DFT results

HLE17 gives MgZrRuRh (P4mm) a mean density of states in a window of roughly ±0.4 eV centred on E_F of 0.412 states/eV per atom. r²SCAN predicts that a neutral O interstitial in CaPt3B (P-6m2) (30-atom cell, from the pure elements) has an E_f of -0.6 eV. r²SCAN predicts that monoclinic Al4Ni (C2/m) has a cell volume per atom of 15 Å³ per atom. GGA-PBEsol predicts that KFeAs (P4/nmm) has a bulk modulus of 15 GPa. GGA-PBEsol gives germanium substituting for tin (Ge_Sn) in tetragonal SrMg2SnSi (I4mm) (1-in-5 replacement) a substitution energy of -0.1 eV. optPBE-vdW gives a neutral W vacancy in WCo3Ni4 (I4/mmm) (32-atom cell, from the pure elements) (remark: doubtful: it includes the strain energy of another functional's geometry) an E_f of 1.3 eV. PBEsol+DMFT gives the (001) facet of monoclinic VNiGe (P2_1/m) (thickness t = 6.7 Å) a largest persistent d-electron local moment in the paramagnet of 0.343 μ_B, an instantaneous d-shell moment (maximum over sites) of 1.956 μ_B and a quasiparticle mass renormalisation of 1.406. WC predicts that KGaH2 (Cmcm) has a CBM effective mass of 0.13 m_e. optPBE-vdW predicts that the (100) facet of tetragonal Nb5W2 (I4/mmm) (thickness t = 6.4 Å) has a mean density of states in a window of roughly ±0.2 eV centred on E_F of 1.212 states/eV per atom. r²SCAN predicts that monoclinic Ni2Cu (C2/c) has an a-axis length of 7.428 Å, a lattice parameter b of 4.301 Å, a lattice parameter c of 4.709 Å, a density ρ of 9.270 g/cc, an average nearest-neighbor distance ⟨d_NN⟩ of 2.455 Å and an interaxial angle β in the conventional cell of 120.5 deg. LDA predicts that the (11-20) facet of trigonal GaAl2N2P (P3m1) (thickness t = 10.0 Å) has a CBM depth below vacuum of 4.4 eV. SG4 gives cubic IrPTe (P2_13) a relative permittivity ε_r (electronic contribution, averaged over directions) of 17.93, a directionally averaged long-wavelength refractive index of 4.234 and a n_e − n_o of 0.000. GGA-PBEsol gives a neutral S vacancy in Bi2Te2S (P-1) (30-atom cell) a mean radial shift ⟨Δr⟩ of the defect's first neighbours (negative if inward) of 0.391 Å and a maximum host-atom displacement of 0.556 Å. r²SCAN gives Sc6CuTeSe (P-6) a formation energy per atom of -0.8 eV/atom. GGA-PBEsol predicts that the (001) surface of Na2IrO4 (C2/m) (10.4 Å film) has a mean density of states in a window of roughly ±0.2 eV centred on E_F of 0.602 states/eV per atom, a spin polarization near the Fermi level of 89.68 % and a maximum site-projected spin moment of 0.455 μ_B. MACE-MPA-0+D3(BJ) (machine-learned potential) predicts that P substituting for S (site 4 of 6) in ScSb3S6 (P21/m) (1 in 24) has a substitution energy of 1.6 eV. r2SCAN+SOC predicts that a neutral tungsten vacancy (V_W) (next to 3 Ti and 11 W) in rhombohedral TiW6 (R-3m) (periodic cell with 28 atoms) has a mean density of states in a window of roughly ±0.4 eV centred on E_F of 0.617 states/eV per atom. mTASK predicts that tetragonal Na6S2O9 (I4/mmm) has a strong-absorption onset (α = 10 μm⁻¹) of 8.497 eV, a power reflection coefficient at 589 nm of 2.722 %, an optical constant n at 589 nm of 1.395, a k at 589 nm of 0.000, an optical constant n at 193 nm of 1.487 and a k at 193 nm of 0.001. GGA-PBEsol predicts that tellurium substituting for bromine (Te_Br) (next to 2 Lu) in a sheet of LuScS2Br2 (1-in-12 replacement) (remark: doubtful) has an ionization potential (IP) of 6.1 eV. optB88-vdW predicts that bismuth substituting for titanium (Bi_Ti) (site 2 of 2) in D024 TiPt3 (1-in-12 replacement) (remark: doubtful: it includes the strain energy of another functional's geometry) has a substitution energy of 4.3 eV. GGA-PBEsol predicts that a neutral barium vacancy (V_Ba) (site 1 of 2) in trigonal Ba3YNb2O9 (P-3m1) (periodic cell with 30 atoms) has a mean radial shift ⟨Δr⟩ of the defect's first neighbours (negative if inward) of 0.054 Å and a maximum host-atom displacement of 0.169 Å. TM gives tetragonal Ti4AuAg (P4/mmm) a mean density of states in a window of roughly ±0.4 eV centred on E_F of 0.731 states/eV per atom. GGA-PBEsol gives sulfur substituting for phosphorus (S_P) in monoclinic Cd2Si2PAs3 (C2) (1-in-4 replacement) a substitution energy of 0.4 eV. rev-vdW-DF2 gives Li substituting for Ge (site 1 of 2) in GeS2 (Fdd2) (1 in 12) (remark: doubtful: it includes the strain energy of another functional's geometry) a substitution energy of 1.7 eV.